Formula; Symmetry; Theory; Result
RaPbSn; P3m1; r2SCAN shifted to the HSE06 gap; "n_⊥c (λ = 589 nm) 4.32; refractive index along the c axis at 589 nm 3.55"
KErSe2; R-3m; r2SCAN+rVV10 shifted to the HSE06 gap; "n_⊥c (λ = 589 nm) 2.45; refractive index along the c axis at 589 nm 2.29"
NbCsS₃; P2₁/m, monoclinic; r2SCAN+rVV10 shifted to the HSE06 gap; "index of refraction at 589 nm for light polarized perpendicular to the ab-plane 2.50; real part of the refractive index for E ∥ a at 589 nm 2.70; index of refraction along b at a wavelength of 589 nm 3.89"
Cs2Hg3Ge2S8; P-1; r2SCAN+rVV10 shifted to the HSE06 gap; "refractive index (589 nm, 45° from c) 2.32; refractive index for 589 nm light polarised at an angle of 28° to the a-axis 2.43; n (λ = 589 nm, E at 54° to b) 2.45"
PuK₂F₆; Immm, orthorhombic; r2SCAN shifted to the HSE06 gap; "real part of the refractive index for E ∥ a at 589 nm 1.49; index of refraction along b at a wavelength of 589 nm 1.51; refractive index along the c axis at 589 nm 1.51"
MgSrSbBr; R3̄m, rhombohedral; r2SCAN+rVV10 shifted to the HSE06 gap; "n_⊥c (λ = 589 nm) 2.82; refractive index along the c axis at 589 nm 2.68"
C₅H₁₀N₇NaO₂; P1̄, triclinic; r2SCAN+rVV10 shifted to the HSE06 gap; "n (λ = 589 nm, E at 54° to b) 1.58; refractive index for 589 nm light polarised at an angle of 32° to the a-axis 1.64; refractive index (589 nm, 34° from c) 1.75"
Al₂CaSi₂O₈; P1̄, triclinic; r2SCAN shifted to the HSE06 gap; "refractive index (589 nm, 36° from c) 1.56; n (λ = 589 nm, E at 27° to b) 1.58; refractive index (589 nm, 54° from c) 1.58"